With DFT-HSE06, we obtain for an Ag interstitial in low quartz (SiO2) (charge 0, spin 1/2, about C2 symmetry, nucleus: Si with 4 O at 1.63 to 1.71 Å and 1 Ag at 2.46 Å, 2.46 Å from the atom with the most spin) (remark: this charge is never the stable one; the isotropic part lacks core polarization) a smallest-magnitude principal value of the ²⁹Si hyperfine tensor of -195 MHz, an intermediate-magnitude principal value of the ²⁹Si hyperfine tensor of -199 MHz and a largest-magnitude principal value of the ²⁹Si hyperfine tensor of -243 MHz. Calculations on the etch step CH3Cl(g) → CH3 (on 3 Nb) + Cl (on 3 Nb) (CH3Cl breaking its C-Cl bond) on bare Nb(110) (1.23 nm² cell) with RPBE//r2SCAN+rVV10 (remark: not checked against measurements) yield a binding energy of the reactant on the surface before reaction (negative if bound) of -0.08 eV and an energy of reaction, separated reactants to product of -2.77 eV. With r2SCAN+rVV10, we obtain for the reaction Mg-O + HF → Mg-F + H-O of one molecule with one Mg-O bond in amorphous phase of MgSiO3 (mean over 3 typical bonds) (remark: this method missed its lab check on reaction energies; a learned potential made the glass; the search is unsure in glasses with a metal; many such bonds gave no path; at some sites the attacked bond doesn't fully break) a ΔrE relative to the infinitely separated molecule and glass, negative if exoergic of -0.37 eV. Calculations on Si–O bond cleavage in Si(OH)F2-OSi(OH)3 (a cluster model of SiO2) by HF together with H3O⁺ in aqueous solution (3 further explicit waters, etchant at 1 mol/L, its parts already together, associative path) with PBE0-D3(BJ)/SMD//B3LYP-D4 (remark: this method missed its lab check; the change with temperature is unreliable) yield a log10 of the pseudo-first-order Eyring rate constant per bond in s⁻¹ at 80 °C and 1 mol/L preassociated etchant of 4.7. Calculations on W on Nb's site in B-Nb2O5 (C2/c) with DFT-r2SCAN yield a Q_Bader(W), q = +1 of 3.16 e. Calculations on a Ga atom (neighbours O at 1.82, 1.82 and 1.82 Å; nearest metal Zn at 2.97 Å; 1.83 Å from the defect) with the most spin in its sphere at an O vacancy (charge +1; the missing O was bonded to 1 Ga and 3 Zn; nearest metals Ga at 1.8 Å, Zn at 1.9 Å, Zn at 2.3 Å, Zn at 2.7 Å and Zn at 3.0 Å) in amorphous In-Ga-Zn-O (In:Ga:Zn = 1:3:6) with HSE06 on r2SCAN geometries (remark: not checked against measurements; a learned potential made the glass; this method's Ga and In couplings were 30 to 70% too small in two measured radicals; the isotropic part lacks core polarization; this form is never the stable one in HSE06) yield an isotropic ⁶⁹Ga hyperfine interaction A_iso of 1082 MHz, a smallest-magnitude ⁶⁹Ga A-tensor principal value of 1020 MHz, an intermediate-magnitude principal value of the ⁶⁹Ga hyperfine tensor of 1022 MHz and a principal ⁶⁹Ga hyperfine coupling constant of largest magnitude of 1203 MHz. With ωB97X-D3(BJ), we obtain for gaseous TiF2Cl (name: chlorodifluorotitanium) a Hirshfeld partial charge on titanium of 0.69 e, a Hirshfeld partial charge on each fluorine atom of -0.25 e, a Hirshfeld partial charge on chlorine of -0.19 e, a spin population (Hirshfeld) of the titanium atom of 0.99, a Hirshfeld spin population per F atom of 0.00 and a spin population (Hirshfeld) of the chlorine atom of 0.01. Calculations on LaInO3 in its perovskite form (stress-free, space group Pnma, pseudocubic axes a ≤ b ≤ c) with DFT (LDA) (remark: the same calculation in PBEsol on the r2SCAN+rVV10 structure missed its lab check) yield an optical dielectric constant along the a axis of 4.79, an ion-clamped dielectric constant along b of 4.95 and an ε∞ (E ∥ c) of 4.95. With HISS, we obtain for O vacancy in the vicinity of the a-In3GaZn2O8/a-Al2O3 interface (1.3 Å into the amorphous Al2O3 from interface 1, total charge +2, reaction: H in the O vacancy + H on a nearby anion → the vacancy + H2) (remark: one path at one site in one model; an end point may not be fully relaxed; may include a change elsewhere in the stack; not checked against measurements) a reverse barrier of 0.45 eV. Calculations on an extra Sb atom in organosilicate glass (SiCOH) with one methyl group to each Si (charge +1, mean over cells' lowest sites) with DFT-r2SCAN (remark: the glass is a bond-switching model) yield a Bader partial charge of antimony of 1.40 e and a total magnetisation of 0 Bohr magnetons. Calculations on silicon replacing copper at the intrinsic stacking fault on the (111) plane in cubic Cu (Fm-3m) with DFT-r2SCAN (remark: not checked against measurements) yield a segregation energy at the site closest to the fault plane (negative = bound) of -0.107 eV. Calculations on the reaction Zr-O + H2 → Zr-H + H-O of one molecule with one Zr-O bond in amorphous ZrO2 (at one 2.16 Å bond picked for a low product, with the attacked Zr bonded to 6 O, and the leaving O to 3 Zr at angles of 101° and 102° to the bond) with r2SCAN+rVV10 (remark: barely checked against measurements; a learned potential made the glass; other bonds change too; probably about 0.2 eV too low, to judge by coupled cluster on molecules; the search is unsure in glasses with a metal; the attacked bond doesn't fully break) yield an activation energy Ea from the lowest-energy pre-reaction state at the bond of 0.12 eV. Calculations on NH3 adlayer on the Si-terminated MoSi2(112) surface (tetragonal phase) (1.24 nm² cell) with harmonic free energies on optB88-vdW//rev-vdW-DF2 (remark: not checked against measurements; rough, and ignores reactions) yield an equilibrium areal density of the adsorbate at 200 °C and a NH3 pressure of 10 Pa of 0.0 per nm², an equilibrium areal density of the adsorbate at 300 °C and a NH3 pressure of 10 Pa of 0.0 per nm² and an equilibrium areal density of the adsorbate at 400 °C and a NH3 pressure of 10 Pa of 0.0 per nm². With DFT-r2SCAN, we obtain for a H interstitial complexed with In-site Si in bixbyite In2O3 (charge +2, on the In site with 6 O at 2.13 to 2.23 Å) (remark: such values missed their lab check) an initial-state O 1s ΔBE referenced to the defect-free host (1 atom, distance to defect center 3.6 Å, algebraic minimum over 2 nonequivalent sites at that distance) of 0.57 eV, an initial-state ΔEB(O 1s) w.r.t. perfect crystal (one atom at r = 3.6 Å from defect center, higher-valued of 2 site types at this r) of 0.99 eV, an initial-state O 1s ΔBE referenced to the defect-free host (1 atom, distance to defect center 3.7 Å, algebraic minimum over 2 nonequivalent sites at that distance) of 0.04 eV and an initial-state ΔEB(O 1s) w.r.t. perfect crystal (one atom at r = 3.7 Å from defect center, higher-valued of 2 site types at this r) of 0.50 eV. Calculations on gaseous Bi(NH2) (name: amidobismuth) with ωB97M-V//ωB97X-D3(BJ) (remark: the singlet is spin-contaminated, so the true gap is probably about twice this) yield an Eel(S = 0) − Eel(S = 1) of 0.17 eV. Calculations on an O atom (in C4H10AlO; bonded to C and Al, and to Al of the surface) of reacted AlMe2(OiPr) (split into C4H10AlO (on Al and O) and CH3 (on Al)) on bare α-Al2O3(0001) (coverage 0.73 per nm²) with PBEsol ΔSCF on r2SCAN+rVV10 geometries (remark: not checked against measurements; other products may be lower) yield a ΔEB(O 1s) relative to gas-phase Al(CH3)2(OiPr) (O bonded to C and Al) of 0.73 eV. With r2SCAN+rVV10, we obtain for Al-site Mo in cubic ordered In0.75Al0.25As (P-43m) (an ordered alloy) a Q_Bader(Mo), q = +1 of 0.97 e. Calculations on a Zn atom (bonded to 5 O at 1.93 to 2.48 Å) in amorphous InZnO_x (In/Zn = 1/1) (defect-free, quenched sample 3) with DFT-r2SCAN (remark: such values missed their lab check; a learned potential made the glass) yield a C_Q (e²qQ/h) of ⁶⁷Zn of -22.3 MHz and a η (EFG) of 0.24. Calculations on the splitting of Ru(C4H6)(CO)⁺ in vacuum into neutral Ru(C4H6) and the CO cation (ligand: butadiene) with ωB97M-V//ωB97X-D3(BJ) (remark: not checked against measurements) yield a dissociation energy D_0 of 9.37 eV. With RPBE on rescaled r2SCAN geometries, we obtain for a freestanding 0.73-nm-thick (111)-oriented thin film of cubic W (Im-3m) (8 atomic layers) (remark: functionals differ widely on its moments) a DOS at EF of 1.25 states/(eV atom). Calculations on the I_Rh defect 4.3 Å beneath the Al/Rh-terminated (110) surface of RhAl with RPBE on rescaled rev-vdW-DF2 geometries (remark: the same calculation in rev-vdW-DF2 missed its lab check on pure metals) yield a substitution energy of I for Rh (I referenced to gas-phase HI minus ½ H2, Rh to solid Rh) of 7.31 eV. Calculations on H3PO4-promoted Si–N hydrolysis of the silicon nitride model cluster Si(NHSiH3)(NH2)2-NH2 in water (3 further explicit waters, etchant at 1 mol/L, associative path) with PBE0-D3(BJ)/SMD//B3LYP-D4 (remark: this method missed its lab check; ωB97M-V's Si-N barriers are far below those from measured etch rates) yield a maximum Gibbs energy rise from the reactants or any minimum to a later transition state at 25 °C of 29.9 kJ mol⁻¹ and a log10 of the reaction rate per bond in 1/s from the Eyring equation at 25 °C with 1 M etchant of 7.6. With r2SCAN+rVV10, we obtain for a Cl atom (bonded to Zr, and to Al of the surface; one of 4 alike) of intact adsorbed ZrCl4 on clean NiAl(110) (coverage 1.08 per nm²) a chlorine–zirconium bond length of 2.49 angstrom, a d(Cl–Al_surf) of 2.54 angstrom and a perpendicular height above the outermost heavy atom of the adsorbate-free substrate of 2.6 angstrom. Calculations on an In atom (neighbours O at 2.15, 2.18, 2.18, 2.20, 2.23 and 2.41 Å; nearest metal Zn at 3.11 Å; 5.15 Å from the defect) at an O vacancy (charge +1; the missing O was bonded to 2 In and 1 Zn; nearest metals In at 1.5 Å, In at 2.5 Å, Zn at 2.7 Å, Ga at 3.2 Å and In at 3.5 Å) in amorphous In-Ga-Zn-O (In:Ga:Zn = 3:1:1) with HSE06 on r2SCAN geometries (remark: a learned potential made the glass; this form is never the stable one in HSE06) yield a s-orbital spin population in the atom's PAW sphere of 0.003 electrons, a p-orbital spin population in the atom's PAW sphere of 0.002 electrons and a l = 2 spin population in the atom's PAW augmentation sphere of 0.001 electrons.